isolated Ag adatom at the A step of stepped Rh(111) (square microfacet) | transition-state theory on PBEsol (remark: the same calculation in r2SCAN+rVV10 missed its lab check on barriers) | per-path rate constant for interlayer hopping down the step at 25 °C 400000 s⁻¹ | per-path rate constant for interlayer hopping down the step at 100 °C 8.3e+06 s⁻¹ | per-path rate constant for interlayer hopping down the step at 250 °C 2.6e+08 s⁻¹ | per-path rate constant for interlayer hopping down the step at 400 °C 1.7e+09 s⁻¹
single Ag adatom at a triangular-microfacet step edge (B step) on the (111) face of Al | transition-state theory on RPBE with r²SCAN+rVV10's prefactor (remark: the same calculation in r2SCAN+rVV10 missed its lab check on barriers) | per-path rate constant for interlayer hopping down the step at 25 °C 1.8e+10 s⁻¹ | per-path rate constant for interlayer hopping down the step at 100 °C 4.4e+10 s⁻¹
a single Cu adatom at a B step (with a triangular microfacet) of Ni(111) | transition-state theory on RPBE (remark: the same calculation in r2SCAN+rVV10 missed its lab check on barriers) | per-path rate constant for interlayer hopping down the step at 25 °C 5200 s⁻¹ | per-path rate constant for interlayer hopping down the step at 100 °C 270000 s⁻¹ | per-path rate constant for interlayer hopping down the step at 250 °C 2.5e+07 s⁻¹ | per-path rate constant for interlayer hopping down the step at 400 °C 3e+08 s⁻¹
Sn monomer at a close-packed step on Au(100) | transition-state theory on r²SCAN+rVV10 (remark: this method missed its lab check on barriers) | per-path rate constant for interlayer hopping down the step at 25 °C 0.00064 s⁻¹ | per-path rate constant for interlayer hopping down the step at 100 °C 0.83 s⁻¹ | per-path rate constant for interlayer hopping down the step at 250 °C 3000 s⁻¹ | per-path rate constant for interlayer hopping down the step at 400 °C 270000 s⁻¹